First-principles data

[PBEsol] ordered Ga₀.₅Al₀.₅Sb (11-20) in P3m1, no. 156, t_film = 4.3 Å: mean nearest-neighbour (NN) spacing = 2.609 Å, extent of the slab's atomic coordinates along the surface normal = 2.774 Å, minimum distance between any two atoms = 2.596 Å